reaction Al(Me-amd)(C2H5)2* → Al(Me-amd)(C2H5)* + C2H5* on Al-terminated NiAl(100), Me-amd: N,N'-dimethylacetamidinate by harmonic transition-state theory on r²SCAN+rVV10//rev-vdW-DF2 (remark: the same calculation in rev-vdW-DF2 missed its lab check on barriers; a bond is so stretched that an adsorbate may be little more than its pieces) -> base-10 logarithm of the forward reaction rate constant in s⁻¹ at 200 °C 7.0, base-10 logarithm of the forward reaction rate constant in s⁻¹ at 300 °C 8.0, base-10 logarithm of the forward reaction rate constant in s⁻¹ at 400 °C 8.8
reaction Rh(acac)(cod)* + O* → Rh(CH3C(O)CHC(CH2)O)(cod)* + OH* on Rh(100), acac: acetylacetonate, cod: 1,5-cyclooctadiene by harmonic transition-state theory on r²SCAN+rVV10//rev-vdW-DF2 (remark: the same calculation in rev-vdW-DF2 missed its lab check on barriers) -> lg(k<sub>f</sub>/s⁻¹) at 200 °C, site-normalised, unit coverages 3.1, lg(k<sub>f</sub>/s⁻¹) at 300 °C, site-normalised, unit coverages 4.7, lg(k<sub>f</sub>/s⁻¹) at 400 °C, site-normalised, unit coverages 5.9
surface dissociation step SiF<sub>2</sub>I<sub>2</sub>* + * → SiF<sub>2</sub>I* + I* on Co/Si-terminated CoSi<sub>2</sub>(110) by harmonic transition-state theory on optB88-vdW//rev-vdW-DF2 (remark: the same calculation in rev-vdW-DF2 missed its lab check on barriers) -> base-10 logarithm of the forward reaction rate constant in s⁻¹ at 200 °C 10.8, base-10 logarithm of the forward reaction rate constant in s⁻¹ at 300 °C 11.1, base-10 logarithm of the forward reaction rate constant in s⁻¹ at 400 °C 11.3, log10 of the backward rate constant in site⁻¹ s⁻¹ at 300 °C and unit coverages -1.3, log10 γ at 300 °C, γ = reaction probability per gas-surface collision 0.0
reaction Mo(PhEt)* → Mo* + PhEt* on Mo(110), PhEt: ethylbenzene by harmonic transition-state theory on r²SCAN+rVV10//rev-vdW-DF2 (remark: the same calculation in rev-vdW-DF2 missed its lab check on barriers; an adsorbate's ring lies on the surface, and has nearly left its metal) -> base-10 logarithm of the forward reaction rate constant in s⁻¹ at 200 °C 7.4, base-10 logarithm of the forward reaction rate constant in s⁻¹ at 300 °C 8.4, base-10 logarithm of the forward reaction rate constant in s⁻¹ at 400 °C 9.1
the reaction CH3CH2OH* → CH3CHOH* + H* on Ru(0001) precovered with 0.6 cymene per nm², 1.59 nm² cell, cymene: p-cymene by harmonic transition-state theory on r²SCAN+rVV10//rev-vdW-DF2 (remark: the same calculation in rev-vdW-DF2 missed its lab check on clean surfaces' barriers) -> base-10 logarithm of the forward reaction rate constant in s⁻¹ at 200 °C 7.1, base-10 logarithm of the forward reaction rate constant in s⁻¹ at 300 °C 8.0, base-10 logarithm of the forward reaction rate constant in s⁻¹ at 400 °C 8.7, log10 of the backward rate constant in site⁻¹ s⁻¹ at 300 °C and unit coverages 5.7
elementary step SiH<sub>3</sub>CH<sub>3</sub>* → CH<sub>3</sub>* + SiH<sub>3</sub>* over the Co/Si termination of CoSi(100) after deposition of 20.5 Co atoms per nm², surface cell area 1.17 nm² by harmonic transition-state theory on optB88-vdW//rev-vdW-DF2 (remark: the same calculation in rev-vdW-DF2 missed its lab check on clean surfaces' barriers; a pose with a barely broken bond is lower; an adsorbed state may be short-lived; it may split as it lands; the path may rise further; only an estimate, as no saddle converged; further bonds break past the saddle) -> base-10 logarithm of the forward reaction rate constant in s⁻¹ at 200 °C 9.2, base-10 logarithm of the forward reaction rate constant in s⁻¹ at 300 °C 9.7, base-10 logarithm of the forward reaction rate constant in s⁻¹ at 400 °C 10.1
bond scission of adsorbed OC(O)CFO that gives CFC(O)O* and O* on iridium (100) by harmonic transition-state theory on r²SCAN+rVV10//rev-vdW-DF2 (remark: the same calculation in rev-vdW-DF2 missed its lab check on barriers) -> base-10 logarithm of the forward reaction rate constant in s⁻¹ at 200 °C 4.2, base-10 logarithm of the forward reaction rate constant in s⁻¹ at 300 °C 5.5, base-10 logarithm of the forward reaction rate constant in s⁻¹ at 400 °C 6.5, log10 of the backward rate constant in site⁻¹ s⁻¹ at 300 °C and unit coverages 1.0
the reaction ZrI2* → ZrI* + I* on Al-terminated D023-ZrAl3(110) by harmonic transition-state theory on rev-vdW-DF2 (remark: this method missed its lab check on barriers) -> base-10 logarithm of the forward reaction rate constant in s⁻¹ at 200 °C 5.5, base-10 logarithm of the forward reaction rate constant in s⁻¹ at 300 °C 6.6, base-10 logarithm of the forward reaction rate constant in s⁻¹ at 400 °C 7.4, log10 of the backward rate constant in site⁻¹ s⁻¹ at 300 °C and unit coverages 7.8
reaction Si<sub>3</sub>H<sub>8</sub>* → SiH<sub>3</sub>SiHSiH<sub>3</sub>* + H* on Ru/Si-terminated CsCl-type RuSi(110) precovered with 7.2 Cl per nm², surface cell area 0.97 nm² by harmonic transition-state theory on optB88-vdW//rev-vdW-DF2 (remark: the same calculation in rev-vdW-DF2 missed its lab check on clean surfaces' barriers; the surface itself rearranges; the layer rearranges into a higher form than its reference, and a lower one may exist; it may split as it lands; the barrier may be too high, as the path starts above the reactants' lowest state) -> base-10 logarithm of the forward reaction rate constant in s⁻¹ at 200 °C 3.3, base-10 logarithm of the forward reaction rate constant in s⁻¹ at 300 °C 5.1, base-10 logarithm of the forward reaction rate constant in s⁻¹ at 400 °C 6.3
reaction Hf(CH3O)(MeCp)2N* → Hf(MeCp)2N* + CH3O* on Hf/N-terminated HfN(100) by harmonic transition-state theory on optB88-vdW//rev-vdW-DF2 (remark: the same calculation in rev-vdW-DF2 missed its lab check on barriers) -> base-10 logarithm of the forward reaction rate constant in s⁻¹ at 200 °C 0.7, base-10 logarithm of the forward reaction rate constant in s⁻¹ at 300 °C 3.0, base-10 logarithm of the forward reaction rate constant in s⁻¹ at 400 °C 4.6
Si<sub>3</sub>H<sub>8</sub>* → SiH<sub>3</sub>SiH<sub>2</sub>SiH<sub>2</sub>* + H* on Cl-precovered, Si-terminated NbSi<sub>2</sub>(10-12) (9.1 Cl/nm²), surface cell area 1.53 nm² by harmonic transition-state theory on rev-vdW-DF2 (remark: this method missed its lab check on clean surfaces' barriers; the surface itself rearranges; an adsorbed state may be short-lived; it may split as it lands; the layer has a lower arrangement that the search missed; the layer rearranges into a higher form than its reference, and a lower one may exist; the search may have missed a lower arrangement of the layer; may include a further rebuilding of the surface; the barrier may be far too high, as the top wasn't joined to the reactant; getting through the layer probably has a higher barrier; no saddle, as the path falls straight to the products; further bonds break past the saddle) -> base-10 logarithm of the forward reaction rate constant in s⁻¹ at 200 °C 3.5, base-10 logarithm of the forward reaction rate constant in s⁻¹ at 300 °C 4.6, base-10 logarithm of the forward reaction rate constant in s⁻¹ at 400 °C 5.3
reaction (EtCp)* → cyclo[C(CH2CH2)CHCHCHCH]* + H* on Al/Ru-terminated RuAl(110) by harmonic transition-state theory on optB88-vdW//rev-vdW-DF2 (remark: the same calculation in rev-vdW-DF2 missed its lab check on barriers) -> base-10 logarithm of the forward reaction rate constant in s⁻¹ at 200 °C 7.4, base-10 logarithm of the forward reaction rate constant in s⁻¹ at 300 °C 8.2, base-10 logarithm of the forward reaction rate constant in s⁻¹ at 400 °C 8.9, log10 of the backward rate constant in site⁻¹ s⁻¹ at 300 °C and unit coverages 6.5
cleavage of CHCHCHC* into CHCHCC* and H* on Al/Cu-terminated η2-CuAl(001) (setting with b shortest and a longest) by harmonic transition-state theory on rev-vdW-DF2 (remark: this method missed its lab check on barriers) -> base-10 logarithm of the forward reaction rate constant in s⁻¹ at 200 °C -3.8, base-10 logarithm of the forward reaction rate constant in s⁻¹ at 300 °C -0.9, base-10 logarithm of the forward reaction rate constant in s⁻¹ at 400 °C 1.1, log10 of the backward rate constant in site⁻¹ s⁻¹ at 300 °C and unit coverages 3.4
conversion of adsorbed MoCl<sub>5</sub> and adsorbed SiI<sub>3</sub> into adsorbed MoCl<sub>4</sub> and adsorbed SiClI<sub>3</sub> on Si-terminated Mo<sub>5</sub>Si<sub>3</sub>(110) by harmonic transition-state theory on rev-vdW-DF2 (remark: this method missed its lab check on barriers; the saddle has no imaginary mode on a rigid slab; further bonds break past the saddle) -> lg(k<sub>f</sub>/s⁻¹) at 200 °C, site-normalised, unit coverages 2.0, lg(k<sub>f</sub>/s⁻¹) at 300 °C, site-normalised, unit coverages 3.8, lg(k<sub>f</sub>/s⁻¹) at 400 °C, site-normalised, unit coverages 5.0
reaction PH* → H* + P* on Al/Cu-terminated θ-CuAl2(101) by harmonic transition-state theory on rev-vdW-DF2 (remark: this method missed its lab check on barriers) -> base-10 logarithm of the forward reaction rate constant in s⁻¹ at 200 °C 8.0, base-10 logarithm of the forward reaction rate constant in s⁻¹ at 300 °C 8.9, base-10 logarithm of the forward reaction rate constant in s⁻¹ at 400 °C 9.5, log10 of the backward rate constant in site⁻¹ s⁻¹ at 300 °C and unit coverages 6.2
reaction Mo((CH3)3CN)(N(CH3)2)2* → Mo((CH3)3CN)(N(CH3)2)* + N(CH3)2* on Mo/Si-terminated tetragonal MoSi2(110) by harmonic transition-state theory on RPBE//rev-vdW-DF2 -> base-10 logarithm of the forward reaction rate constant in s⁻¹ at 200 °C 6.4, base-10 logarithm of the forward reaction rate constant in s⁻¹ at 300 °C 7.6, base-10 logarithm of the forward reaction rate constant in s⁻¹ at 400 °C 8.5, log10 of the backward rate constant in site⁻¹ s⁻¹ at 300 °C and unit coverages 3.2